Simulation summary

DFT (r2SCAN) predicts that BaAu4Sn12 (Im-3) has a net spin moment of 0.00 μ_B/atom.